indium(II) selenide, freestanding sheet by DFT (LDA) -> ionization energy 6.20 eV
Mo1 O8 V2, freestanding sheet, uniaxially strained by +1% along a shortest lattice vector, transverse dimensions unchanged by DFT-PBEsol (remark: doubtful) -> ionization energy 8.22 eV
Al2 Br1 P1, freestanding sheet by rSCAN -> ionization energy 5.03 eV
bismuth sulphide, freestanding sheet by DFT (LDA) -> ionization energy 5.96 eV
Bi2 Se2 Te1, freestanding sheet by DFT-PBEsol -> ionization energy 6.06 eV
B2 N1 P1, freestanding sheet, uniaxial strain of +0.8% parallel to the shortest primitive vector by DFT-PBE -> ionization energy 5.05 eV
ordered WSe1.5S0.5, freestanding sheet by DFT-HSE06 (remark: doubtful) -> ionization energy 5.48 eV
Ca1 Cd1 H4 O4, freestanding sheet by rVV10 -> ionization energy 4.77 eV
germanium(II) selenide, freestanding sheet, -1% in-plane biaxial strain by DFT-HSE06 (remark: doubtful) -> ionization energy 6.08 eV
indium(II) sulfide, freestanding sheet, uniaxial strain of -2.4% parallel to the shortest primitive vector by AM05 -> ionization energy 6.36 eV
PtSSe, sheet by DFT-PBEsol (remark: doubtful) -> ionization energy 6.04 eV
indium(II) telluride, freestanding sheet by DFT (LDA) -> ionization energy 5.62 eV
Re1 S4 V1, freestanding sheet by DFT-r2SCAN -> ionization energy 5.78 eV
ordered W0.5Mo0.5Te2, freestanding sheet, +2.4% in-plane biaxial strain by DFT-PBEsol -> ionization energy 4.94 eV
ZrTi2SnS8, sheet, +2% biaxial strain in its plane by DFT-PBEsol -> ionization energy 6.31 eV
ordered WS1.5Se0.5, freestanding sheet, +1% in-plane uniaxial strain perpendicular to the shortest lattice vector by DFT (LDA) (remark: doubtful) -> ionization energy 5.60 eV
ordered Mo0.25W0.75Se2, freestanding sheet by HSE06@PBE -> ionization energy 5.31 eV
ordered Mg0.5Zn0.5Cl2, freestanding sheet by DFT-HSE06 -> ionization energy 8.94 eV
Bi5 Sb1 Se9, freestanding sheet by HSE06@PBE -> ionization energy 5.98 eV
Bi1 Ge1 In1 S4, freestanding sheet by DFT-PBE (remark: doubtful) -> ionization energy 6.06 eV
ordered Hf0.5Zr0.5Sn2S6, freestanding sheet, uniaxially strained by +4% along a shortest lattice vector, transverse dimensions unchanged by DFT-PBE -> ionization energy 6.86 eV
Nb1 Re1 S4, freestanding sheet, +1.6% in-plane biaxial strain by DFT-r2SCAN -> ionization energy 5.82 eV
Se1 Te1 W1, freestanding sheet by r2SCAN+rVV10 -> ionization energy 4.98 eV
GaSe, sheet, +2.4% biaxial strain in its plane by HSE06@PBE -> ionization energy 6.18 eV
molybdenum(IV) selenide, freestanding sheet, +0.5% in-plane biaxial strain by r2SCAN+rVV10 -> ionization energy 5.56 eV
Mo3S5Se, sheet by DFT-HSE06 (remark: doubtful) -> ionization energy 6.07 eV
Sn2S3Se, sheet by DFT-PBEsol -> ionization energy 6.16 eV
H1 Si3, freestanding sheet, +2% in-plane biaxial strain by DFT (LDA) -> ionization energy 4.88 eV
tungsten(IV) sulfide, freestanding sheet, +2% in-plane biaxial strain by revPBE -> ionization energy 5.49 eV
Cl6 Fe1 Sc1, freestanding sheet, +1% in-plane biaxial strain by DFT-HSE06 -> ionization energy 8.75 eV
O4 Pb1 Sn3, freestanding sheet by DFT-HSE06 (remark: doubtful) -> ionization energy 5.95 eV
manganous iodide, freestanding sheet, uniaxial strain of +1% parallel to the shortest primitive vector by DFT-PBE -> ionization energy 5.33 eV